Formula & Symmetry & Method & ωp [eV] & rms band velocity at the Fermi level [×10⁵ m/s] & Product of resistivity and mean free path [×10⁻¹⁶ Ω m²] & ωp,min [eV] & Highest plasma frequency ωp in any direction [eV] & Product of resistivity and electron mean free path along the most favourable axis [×10⁻¹⁶ Ω m²] \\
\hline
AgBa2Ge3 & Fmmm & r2SCAN & 1.05 & 2.65 & 133 & 0.79 & 1.41 & 82.2 \\
Ni3Pt2 & R-3m & r2SCAN & 6.55 & 5.58 & 7.51 & 4.66 & 7.31 & 5.99 \\